Simulation summary

| formula | case | theory | distance from Au to As (the 3 nearest As) [Å] | distance from Au to Ga (the 3 nearest Ga) [Å] |
|---|---|---|---|---|
| gallium arsenide | point defect Au_i, defect charge of +1 | DFT-PBEsol | 2.55 | 2.55 |